Simulation summary

| Compound | Space group | Case | Method | Remark | Result |
|---|---|---|---|---|---|
| HfZrNb2N4 | P-6m2, no. 187 | neutral Hf-site vacancy (VHf), 32-atom supercell | r2SCAN | - | density of states within about 0.4 eV of the Fermi level 0.300 states/eV per atom |
| Ge7C5 | Cm | Mn substituting for Ge (site 5 of 7), 1 in 21 | HSE06 | - | density of states within about 0.4 eV of the Fermi level 0.089 states/eV per atom; spin polarisation near the Fermi level 25.46 %; net spin moment of the cell 4.671 μB; largest spin moment on one atom 3.821 μB |
| Hf5Si3 | P63/mcm | Ni substituting for Si, 1 in 12 | HSE06 | - | density of states within about 0.4 eV of the Fermi level 0.409 states/eV per atom |
| V2W2CN3 | Fmm2, no. 42 | neutral vanadium-site vacancy (v_{V}), 24-atom supercell | PBEsol | - | density of states within about 0.4 eV of the Fermi level 0.292 states/eV per atom |
| Ba3AuGa | Fmmm, no. 69 | neutral Ba-site vacancy (VBa) (4-fold site), 30-atom supercell | vdW-DF3-opt2 | - | density of states within about 0.4 eV of the Fermi level 0.859 states/eV per atom |
| Ta2ZnBr5Cl | Cm, no. 8 | - | LDA | doubtful: the average over energy may be far from the value at the Fermi level itself, and can even change the other way | density of states within about 0.4 eV of the Fermi level 0.449 states/eV per atom |
| Ta5Nb2MoC8 | C2/m, no. 12 | substitutional Sc on the Ta site (ScTa) (site 1 of 4), on 1 of 10 sublattice sites | HISS | - | density of states within about 0.4 eV of the Fermi level 0.254 states/eV per atom |
| TaNb5Mo6 | Immm, no. 71 | - | vdW-DF3-opt1 | - | density of states within about 0.4 eV of the Fermi level 0.709 states/eV per atom |
| Ni12P5 | P-1, no. 2 | - | LDA | - | density of states within about 0.4 eV of the Fermi level 0.554 states/eV per atom |
| Ca3LaY3Te8 | R-3m, no. 166 | - | r2SCAN | - | density of states within about 0.4 eV of the Fermi level 0.328 states/eV per atom |
| CaCuAl | I4/mmm, no. 139 | neutral Ca-site vacancy (VCa), 30-atom supercell | r2SCAN | - | density of states within about 0.4 eV of the Fermi level 0.395 states/eV per atom |
| W4Mo3 | C2/m, no. 12 | neutral W-site vacancy (VW) (site 2 of 2), 28-atom supercell | WC | - | density of states within about 0.4 eV of the Fermi level 0.580 states/eV per atom |
| Sc2InSi2 | P4/mbm, no. 127 | - | r2SCAN | - | density of states within about 0.4 eV of the Fermi level 0.411 states/eV per atom; shear modulus (Hill average) 61.80 GPa; Young's modulus (Hill average) 152.2 GPa; elastic constant C11 160.0 GPa; elastic constant C12 73.73 GPa; elastic constant C13 55.21 GPa |
| CaIn6Ga | P4/mmm | neutral Ga vacancy, 32-atom cell | PBEsol | - | density of states within about 0.4 eV of the Fermi level 0.469 states/eV per atom |
| Pd5Ag2 | C2/c, no. 15 | substitutional Pb on the Ag site (PbAg), doped with 12.5% lead | HSEsol | - | density of states within about 0.4 eV of the Fermi level 0.806 states/eV per atom |
| Pt2Al3 | P-3m1, no. 164 | - | HSE12s | - | density of states within about 0.4 eV of the Fermi level 0.155 states/eV per atom |
| La5InTe4 | I4/m, no. 87 | substitutional S on the Te site (STe), on 1 of 16 sublattice sites | HSE06 | - | density of states within about 0.4 eV of the Fermi level 0.365 states/eV per atom |
| Sr2Pd3Ge | R-3m, no. 166 | - | TPSS | - | density of states within about 0.4 eV of the Fermi level 0.430 states/eV per atom |
| Ru4Au5 | I4/mmm, no. 139 | - | PBEsol | - | density of states within about 0.4 eV of the Fermi level 1.057 states/eV per atom |
| ZrNb2N | P4/nmm, no. 129 | - | r2SCAN | - | density of states within about 0.4 eV of the Fermi level 0.730 states/eV per atom |
| Fe2Co3 | P3m1, no. 156 | substitutional Al on the Fe site (AlFe) (site 1 of 4), doped with 25% aluminum | HSE06 | - | density of states within about 0.4 eV of the Fermi level 0.368 states/eV per atom; spin polarisation near the Fermi level -37.92 %; net spin moment of the cell 20.18 μB; largest spin moment on one atom 3.258 μB |
| Ba2MgPd4In3 | C222, no. 21 | substitutional Rb on the Ba site (RbBa), on 1 of 6 sublattice sites | r2SCAN | - | density of states within about 0.4 eV of the Fermi level 0.487 states/eV per atom |
| Ag11CuSn3Sb | Pmm2 | Cd substituting for Ag (site 6 of 6), 1 in 22 | r2SCAN | - | density of states within about 0.4 eV of the Fermi level 0.248 states/eV per atom |
| Ta2TiO6 | P42/mnm | neutral Ta vacancy, 36-atom cell | TM | - | density of states within about 0.4 eV of the Fermi level 0.276 states/eV per atom; spin polarisation near the Fermi level 34.98 %; net spin moment of the cell 2.863 μB; largest spin moment on one atom 0.719 μB |
| Sr2CaInN | P4/mmm, no. 123 | - | PBEsol | - | density of states within about 0.4 eV of the Fermi level 0.846 states/eV per atom |
| Ba2Au4AgZn3 | C222, no. 21 | substitutional Al on the Zn site (AlZn) (4-fold site), on 1 of 9 sublattice sites | HSE06 | - | density of states within about 0.4 eV of the Fermi level 0.374 states/eV per atom |
| RhCo2Ni3Al6 | P4/mmm, no. 123 | neutral Ni-site vacancy (VNi) (site 1 of 2), 48-atom supercell | r2SCAN+rVV10 | - | density of states within about 0.4 eV of the Fermi level 0.366 states/eV per atom; spin polarisation near the Fermi level 10.47 %; net spin moment of the cell 6.172 μB; largest spin moment on one atom 0.865 μB |
| 6R-tantalum disulfide | R3m, no. 160 | substitutional Cd on the Ta site (CdTa) (site 2 of 2), on 1 of 8 sublattice sites | rVV10 | - | density of states within about 0.4 eV of the Fermi level 0.460 states/eV per atom |
| Ti3In | Pm-3m, no. 221 | neutral In-on-Ti antisite (InTi), 32-atom supercell | HISS | - | density of states within about 0.4 eV of the Fermi level 0.769 states/eV per atom |
| Ti6NO | P-31c, no. 163 | neutral B interstitial (B_{i}), 64-atom supercell | LDA | - | density of states within about 0.4 eV of the Fermi level 0.751 states/eV per atom |
| Hf4InSn | P4/mcc, no. 124 | - | HISS | - | density of states within about 0.4 eV of the Fermi level 0.462 states/eV per atom |
| Ca2BiO4 | I41/amd | - | HSE06 | - | density of states within about 0.4 eV of the Fermi level 0.333 states/eV per atom |